Calculations on NbMoB3 (space group Cmcm) with r2SCAN, from the optical spectrum yield a plasma energy of the free electrons of 5.36 eV.
With r2SCAN+rVV10, from the optical spectrum, we obtain for In₃P₂Re (space group P6̄m2, #187) a plasma energy of the free electrons of 5.93 eV.
Calculations on 211 MAX phase AlCNb₂ with r2SCAN, from the optical spectrum yield a plasma energy of the free electrons of 4.72 eV.
With r2SCAN, from the optical spectrum, we obtain for Th4SbTe3 (space group Pm-3m) a plasma energy of the free electrons of 4.88 eV.
With r2SCAN, from the optical spectrum, we obtain for MgS₂Sc (space group R3̄m, #166) a plasma energy of the free electrons of 4.00 eV.
With r2SCAN, from the optical spectrum, we obtain for NiAs-type IrSn a plasma energy of the free electrons of 6.45 eV.
Calculations on Bi₅Hg₂Li₃Na₂ (space group I4mm, #107) with r2SCAN+rVV10, from the optical spectrum yield a plasma energy of the free electrons of 6.62 eV.
Calculations on AuCaP₂Zn (space group P3m1, #156) (wavelength: 633, thickness: 10) with PBEsol, from the optical spectrum yield a plasma energy of the free electrons of 3.58 eV.
With r2SCAN+rVV10, from the optical spectrum, we obtain for PtTe₃Y₄ (space group Pm3̄m, #221) a plasma energy of the free electrons of 3.42 eV.
Calculations on NaLiSn (space group P63/mmc) with r2SCAN+rVV10, from the optical spectrum yield a plasma energy of the free electrons of 5.99 eV.
Calculations on rhodium(IV) oxide (space group P4₂/mnm, #136) (wavelength: 633, thickness: 200) with PBEsol, from the optical spectrum yield a plasma energy of the free electrons of 3.73 eV.
Calculations on Hf₃MgS₆ (space group C2/m, #12) (wavelength: 633, thickness: 10) with PBEsol, from the optical spectrum yield a plasma energy of the free electrons of 3.94 eV.